Within r²SCAN+rVV10, Hf3SSe5 (#156) is found to have a bulk modulus of 36 GPa.

Within HSE, Co9Al2Ga (#71) (remark: doubtful: the cell isn't fully relaxed) is found to have a volume of 11.9 Å³ per atom.

ZrS3 (#11) (+0.75% uniaxial strain along [100]) was studied in rev-vdW-DF2, where its volume equals 20.9 Å³ per atom.

Cu4TiTe4 (#121) was studied in r²SCAN (remark: without LO-TO splitting), where its highest zone-center phonon equals 281 cm⁻¹.

Within HSE, BaZnGa3 (I4mm) is found to have a volume of 22.5 Å³ per atom.

Zn2SnS4 (#82) was studied in GGA-PBEsol, where its hole mass (harmonic mean over directions) equals 0.386 m_e, its shear modulus (Hill average) equals 24.97 GPa, its Young's modulus (Hill average) equals 62.54 GPa, its elastic constant C11 equals 62.37 GPa and its elastic constant C12 equals 37.11 GPa.

InSnCu4 (#216) (on the lattice of InNbCu4) was studied in HISS (remark: without LO-TO splitting), where its highest zone-center phonon equals 312 cm⁻¹.

Within GGA-PBEsol, Hg4SSe2Te (P4/mmm) is found to have a bulk modulus of 65 GPa.

Lu3As2S (#164) (on the lattice of Sc3As2S) was studied in r²SCAN, where its phonon-limited resistivity at 300 K equals 14.6 μΩ cm.

K4ZnBiSb (#160) was studied in r²SCAN+D3(BJ), where its volume equals 42.5 Å³ per atom.

Within HSE, MgAl2O4 (#74) (on the lattice of MgGa2O4) is found to have a calculated band gap of 5.81 eV.

YIn2Ga2 (I4/mmm) was studied in N12, where its formation energy equals -0.11 eV per atom.